Calculated properties

We ran r2SCAN ΔSCF on r2SCAN+rVV10 geometries on a surface Zr atom (bonded to 6 O, and to O of the adsorbate; 1.7 Å below the adsorbate-free surface's top heavy atom) beside intact adsorbed EtOH on hydroxylated m-ZrO₂(1̄11) at a bridging OH coverage of 4.5 nm⁻² (surface coverage 0.75 nm⁻²) (remark: its lab check passed, but had no case like this; a bond of the surface opens; less sure for a transition metal in a compound) and found that its XPS chemical shift of Zr 3d5/2 from the substrate component is 0.04 eV, its initial-state Zr 3d5/2 chemical shift referenced to the substrate signal is -0.04 eV and its final-state contribution to the Zr 3d5/2 core-level shift relative to the substrate peak is 0.08 eV.